First-principles data

## amorphous Al2O3 with 7.2 OH per nm², Mo(CO)6 adsorbed on a full inhibitor layer of methanesulfonic acid (bound by MeSO3H + OH* → CH3SO3* + H2O; 3.6 per nm²), less one molecule per cell,, 1.11 nm² cell, gas at 10 Pa
transition-state theory on optB88-vdW//r²SCAN+rVV10 results
remark: not checked against measurements; one patch of a glass that a learned potential made; the slab has a lower form; with estimated vibrations
log10 of the equilibrium fractional coverage by the intact molecule at 250 °C, ignoring reactions: -5.3

## amorphous SiO2 surface with an OH density of 4.1 nm⁻², phenylphosphonic acid adsorbed, 1.45 nm² cell, gas at 10 Pa
transition-state theory on ωB97M-V//r²SCAN+rVV10 results
remark: not checked against measurements; one patch of a glass that a learned potential made; the slab has a lower form
log10 of the equilibrium fractional coverage by the intact molecule at 250 °C, ignoring reactions: -0.3

## bare Ru(0001), tetrakis(dimethylamido)hafnium adsorbed on a full inhibitor layer of (dimethylamino)trimethylsilane (bound by SiMe3(NMe2) → SiC5H14N* + ½ H2; 1.9 per nm²), less one molecule per cell,, 1.57 nm² cell, gas at 10 Pa
transition-state theory on rev-vdW-DF2//r²SCAN+rVV10 results
remark: not checked against measurements; with estimated vibrations
log10 of the equilibrium fractional coverage by the intact molecule at 250 °C, ignoring reactions: -3.4

## clean copper (111) surface, HfCl4 adsorbed on a full inhibitor layer of acetylacetone (enol) (bound by Hacac → C5H7O2* + ½ H2; 2.7 per nm²), less one molecule per cell,, 1.48 nm² cell, gas at 10 Pa
transition-state theory on optB88-vdW//r²SCAN+rVV10 results
remark: not checked against measurements; its electronic state is in doubt; the inhibitors move aside, over an unknown barrier; with estimated vibrations
log10 of the equilibrium fractional coverage by the intact molecule at 250 °C, ignoring reactions: 0.0

## clean tungsten (110) surface, MoCl5 adsorbed on a full inhibitor layer of trichloro(propyl)silane (bound by Si(nPr)Cl3 → SiC3H7* + 3 Cl*; 1.3 per nm²), 1.48 nm² cell, gas at 10 Pa
transition-state theory on rev-vdW-DF2//r²SCAN+rVV10 results
remark: not checked against measurements; the inhibitors move aside, over an unknown barrier; with estimated vibrations
log10 of the equilibrium fractional coverage by the intact molecule at 400 °C, ignoring reactions: 0.0

## amorphous Si3N4, surface groups: 4.3 NH2/nm² + 4.3 NH/nm², HfCl4 adsorbed on a full inhibitor layer of 2,2,6,6-tetramethyl-3,5-heptanedione (enol) (bound by Hthd + NH2* → C11H19O2* + NH3; 1.7 per nm²), 1.16 nm² cell, gas at 10 Pa
transition-state theory on rev-vdW-DF2//r²SCAN+rVV10 results
remark: not checked against measurements; one patch of a glass that a learned potential made; the slab has a lower form; with estimated vibrations
log10 of the equilibrium fractional coverage by the intact molecule at 250 °C, ignoring reactions: -9.9

## TiN(100) (clean surface), bis(cyclopentadienyl)dihydridomolybdenum adsorbed on a full inhibitor layer of bis(dimethylamino)dimethylsilane (bound by SiMe2(NMe2)2 → SiC4H12N* + C2H6N*; 1.1 per nm²), less one molecule per cell,, 1.78 nm² cell, gas at 10 Pa
transition-state theory on rev-vdW-DF2//r²SCAN+rVV10 results
remark: not checked against measurements; with estimated vibrations
log10 of the equilibrium fractional coverage by the intact molecule at 250 °C, ignoring reactions: 0.0

## amorphous HfO2 surface with an OH density of 6.7 nm⁻², tricarbonyl(trimethylenemethane)ruthenium adsorbed on a full inhibitor layer of 3-hexyne (bound by hexyne + H* → C6H11*; 2.5 per nm²), less one molecule per cell,, 1.19 nm² cell, gas at 10 Pa
transition-state theory on rev-vdW-DF2//r²SCAN+rVV10 results
remark: not checked against measurements; one patch of a glass that a learned potential made; with estimated vibrations
log10 of the equilibrium fractional coverage by the intact molecule at 250 °C, ignoring reactions: -7.9